With PBEsol on HSE06 geometries, we obtain for substitutional lutetium on the hafnium site paired with substitutional fluorine on the oxygen site in monoclinic hafnium dioxide [P2₁/c] (charge -1, spin 1/2, on the O site with 3 Hf at a mean 2.08 Å, about C1 symmetry, nucleus: F with 2 Hf at 2.16 to 2.22 Å, 1 Lu at 2.23 Å and 1 O at 2.48 Å, part of the defect, 2.16 Å from the atom with the most spin) a net spin on the atom (in its Voronoi cell) of 0.009 electrons.